Within DFT (r2SCAN), an O atom (bonded to 1 In, 1 Ga and 1 Zn; 3.03 Å from the defect) at an O vacancy holding two H (charge +2; as one H on metal and a hydroxyl; the missing O was bonded to 1 In, 1 Ga and 1 Zn; nearest metals Zn at 1.9 Å, Ga at 2.0 Å, In at 2.5 Å, Ga at 2.7 Å and Ga at 3.1 Å) in InGaZnO<sub>4</sub> (amorphous) (remark: not checked against measurements; a learned potential made the glass; without the cell's charged background, about 0.2 eV higher per unit of positive charge; with the core hole its sign may differ) is found to have an O 1s binding energy shift without final-state effects, relative to the O average in the defect-free film of -0.13 eV and a ΔE<sub>B</sub>(O 1s, initial state) with respect to the same site in the defect-free cell of 0.15 eV.
Within DFT (r2SCAN), an O atom (bonded to 2 Ga and 2 Zn; 2.66 Å from the defect) at an O vacancy holding two H (charge +2; as one H on metal and a hydroxyl; the missing O was bonded to 2 Ga and 1 Zn; nearest metals Ga at 1.7 Å, Ga at 2.1 Å, Zn at 2.2 Å, Zn at 3.3 Å and Zn at 3.5 Å) in a-Ga-Zn-O (cation ratio Ga:Zn = 1:1) (remark: not checked against measurements; a learned potential made the glass; without the cell's charged background, about 0.2 eV higher per unit of positive charge; with the core hole its sign may differ) is found to have an O 1s binding energy shift without final-state effects, relative to the O average in the defect-free film of 0.70 eV and a ΔE<sub>B</sub>(O 1s, initial state) with respect to the same site in the defect-free cell of -0.12 eV.
An O atom (bonded to 3 In; 3.41 Å from the defect) at an O vacancy (charge +2; the missing O was bonded to 3 In and 1 Ga; nearest metals Ga at 1.9 Å, In at 2.3 Å, In at 2.5 Å, In at 2.5 Å and In at 3.4 Å) in amorphous In-Ga oxide (In:Ga = 3:1) was studied in DFT (r2SCAN) (remark: not checked against measurements; a learned potential made the glass; includes a lasting rearrangement of the glass; without the cell's charged background, about 0.2 eV higher per unit of positive charge; with the core hole its sign may differ), where its O 1s binding energy shift without final-state effects, relative to the O average in the defect-free film equals -0.01 eV and its ΔE<sub>B</sub>(O 1s, initial state) with respect to the same site in the defect-free cell equals 0.34 eV.
Within DFT (r2SCAN), an O atom (bonded to 3 Ga; 3.70 Å from the defect) at interstitial H (charge -1; as a hydroxyl; nearest metals Ga at 2.6 Å, Ga at 2.6 Å, Ga at 2.8 Å, Ga at 2.9 Å and Ga at 3.1 Å) in Ga<sub>2</sub>O<sub>3</sub> (amorphous) (remark: not checked against measurements; a learned potential made the glass; metals trap two of the electrons, and in HSE06 such forms are almost never as stable as charge +1; includes a lasting rearrangement of the glass; without the cell's charged background, about 0.2 eV higher per unit of positive charge; with the core hole its sign may differ) is found to have an O 1s binding energy shift without final-state effects, relative to the O average in the defect-free film of -0.25 eV and a ΔE<sub>B</sub>(O 1s, initial state) with respect to the same site in the defect-free cell of 0.12 eV.
An O atom (bonded to 3 In; 3.03 Å from the defect) at an O vacancy holding two H (charge 0; as two H on metals; the missing O was bonded to 2 In, 1 Ga and 1 Zn; nearest metals In at 1.8 Å, Ga at 2.1 Å, Zn at 2.4 Å, In at 2.4 Å and In at 3.4 Å) in non-crystalline In–Ga–Zn oxide with [In]:[Ga]:[Zn] = 2:3:1 was studied in DFT (r2SCAN) (remark: not checked against measurements; a learned potential made the glass; with the core hole its sign may differ), where its O 1s binding energy shift without final-state effects, relative to the O average in the defect-free film equals -0.11 eV and its ΔE<sub>B</sub>(O 1s, initial state) with respect to the same site in the defect-free cell equals 0.28 eV.
An O atom (bonded to 1 Ga and 2 Zn; 3.06 Å from the defect) at interstitial H (charge -1; as H on metal; nearest metals Zn at 1.7 Å, Zn at 1.7 Å, In at 2.5 Å, Ga at 3.0 Å and Zn at 3.2 Å) in non-crystalline In–Ga–Zn oxide with [In]:[Ga]:[Zn] = 2:1:1 was studied in DFT (r2SCAN) (remark: not checked against measurements; a learned potential made the glass; usually not the lowest form at this charge; without the cell's charged background, about 0.2 eV higher per unit of positive charge; with the core hole its sign may differ), where its O 1s binding energy shift without final-state effects, relative to the O average in the defect-free film equals -0.63 eV and its ΔE<sub>B</sub>(O 1s, initial state) with respect to the same site in the defect-free cell equals -0.30 eV.
An O atom (bonded to 2 In and 1 Ga; 2.99 Å from the defect) at an O vacancy holding one H (charge +1; as H on metal; the missing O was bonded to 1 In, 1 Ga and 2 Zn; nearest metals Zn at 1.6 Å, In at 2.0 Å, Ga at 2.5 Å, Zn at 3.1 Å and Zn at 3.3 Å) in non-crystalline In–Ga–Zn oxide with [In]:[Ga]:[Zn] = 1:1:2 was studied in DFT (r2SCAN) (remark: not checked against measurements; a learned potential made the glass; includes a lasting rearrangement of the glass; without the cell's charged background, about 0.2 eV higher per unit of positive charge; with the core hole its sign may differ), where its O 1s binding energy shift without final-state effects, relative to the O average in the defect-free film equals 0.36 eV and its ΔE<sub>B</sub>(O 1s, initial state) with respect to the same site in the defect-free cell equals -0.17 eV.
An O atom (bonded to 2 Ga and 1 Zn; 2.97 Å from the defect) at interstitial H (charge -1; as H on metal; nearest metals Ga at 1.6 Å, Ga at 2.3 Å, Zn at 2.6 Å, Zn at 3.1 Å and Zn at 3.3 Å) in non-crystalline In–Ga–Zn oxide with [In]:[Ga]:[Zn] = 1:3:6 was studied in DFT (r2SCAN) (remark: not checked against measurements; a learned potential made the glass; usually not the lowest form at this charge; without the cell's charged background, about 0.2 eV higher per unit of positive charge; with the core hole its sign may differ), where its O 1s binding energy shift without final-state effects, relative to the O average in the defect-free film equals 0.30 eV and its ΔE<sub>B</sub>(O 1s, initial state) with respect to the same site in the defect-free cell equals -0.07 eV.
Within DFT (r2SCAN), an O atom (bonded to 3 Ga; 3.21 Å from the defect) at interstitial H (charge -1; as H on metal; nearest metals Ga at 1.6 Å, Ga at 2.2 Å, Ga at 3.2 Å, Ga at 3.3 Å and In at 3.4 Å) in amorphous In-Ga-Zn oxide (In:Ga:Zn = 1:4:1) (remark: not checked against measurements; a learned potential made the glass; usually not the lowest form at this charge; includes a lasting rearrangement of the glass; without the cell's charged background, about 0.2 eV higher per unit of positive charge; with the core hole its sign may differ) is found to have an O 1s binding energy shift without final-state effects, relative to the O average in the defect-free film of 0.49 eV and a ΔE<sub>B</sub>(O 1s, initial state) with respect to the same site in the defect-free cell of 0.03 eV.
Within DFT (r2SCAN), an O atom (bonded to 2 In and 1 Zn; 2.90 Å from the defect) at an O vacancy holding two H (charge +2; as one H on metal and a hydroxyl; the missing O was bonded to 1 In, 1 Ga and 2 Zn; nearest metals Ga at 1.8 Å, Zn at 2.1 Å, In at 2.5 Å, Zn at 2.9 Å and Zn at 3.5 Å) in non-crystalline In–Ga–Zn oxide with [In]:[Ga]:[Zn] = 4:2:3 (remark: not checked against measurements; a learned potential made the glass; without the cell's charged background, about 0.2 eV higher per unit of positive charge; with the core hole its sign may differ) is found to have an O 1s binding energy shift without final-state effects, relative to the O average in the defect-free film of -0.12 eV and a ΔE<sub>B</sub>(O 1s, initial state) with respect to the same site in the defect-free cell of 0.23 eV.
An O atom (bonded to 3 Ga; to 2 Ga and 1 Zn without the defect; 3.12 Å from the defect) at an O vacancy (charge 0; the missing O was bonded to 3 Ga; nearest metals Ga at 1.6 Å, Ga at 1.6 Å, Ga at 2.3 Å, Ga at 3.3 Å and Ga at 3.7 Å) in a-Ga-Zn-O (cation ratio Ga:Zn = 5:1) was studied in DFT (r2SCAN) (remark: not checked against measurements; a learned potential made the glass; with the core hole its sign may differ), where its O 1s binding energy shift without final-state effects, relative to the O average in the defect-free film equals -0.32 eV and its ΔE<sub>B</sub>(O 1s, initial state) with respect to the same site in the defect-free cell equals -0.21 eV.
Within DFT (r2SCAN), an O atom (of a hydroxyl; neighbours Ga at 1.90 Å (which has 4 O), Zn at 2.00 Å (4 O); H at 0.974 Å; 0.97 Å from the defect) at interstitial H (charge -1; as a hydroxyl; nearest metals Ga at 2.4 Å, Zn at 2.7 Å, Ga at 2.8 Å, Zn at 2.8 Å and Zn at 3.0 Å) in non-crystalline In–Ga–Zn oxide with [In]:[Ga]:[Zn] = 3:1:1 (remark: not checked against measurements; a learned potential made the glass; it may ionize in a larger cell; metals trap two of the electrons, and in HSE06 such forms are almost never as stable as charge +1; includes a lasting rearrangement of the glass; without the cell's charged background, about 0.2 eV higher per unit of positive charge; with the core hole its sign may differ) is found to have an O 1s binding energy shift without final-state effects, relative to the O average in the defect-free film of 0.65 eV and a ΔE<sub>B</sub>(O 1s, initial state) with respect to the same site in the defect-free cell of 0.65 eV.